Computed values

At the PET-OMat-S (machine-learned potential) level, GeSc2Se2Te2 (space group I-4m2) (-2.4% biaxial strain in the (001) plane) shows a cell volume per atom of 25.4 Å^3/atom.